formula, space group, theory, r2SCAN high-frequency relative permittivity
orthorhombic ordered In0.5Al0.5N, #26, r2SCAN, 5.48